Calculated properties

formula & symmetry & system & theory & averaged surface energy E$_{surf}$ [J m⁻²] & average isotropic surface stress (positive = tensile) [N/m] \\
\hline
Ba$_3$Sc$_2$O$_7$(101) surface & I4/mmm, tetragonal & Ba-terminated, with O, Ba and O beneath and, on the other side, O-terminated, with Ba and O beneath & DFT (r2SCAN) & 0.86 & 0.6 \\